When Ca incorporated on the Ga sublattice in hexagonal GaN (charge 0, spin 1/2, about Cs symmetry, nucleus: Ga with 4 N at 1.94 to 1.96 Å, 3.4 Å from the atom with the most spin, mean of 2 alike) is calculated with hybrid DFT (HSE06) (remark: the isotropic part lacks core polarization), the ⁶⁹Ga isotropic hyperfine coupling is -5.34 MHz and the b(⁶⁹Ga) (axial hf term, A∥ = a + 2b) is 0.44 MHz.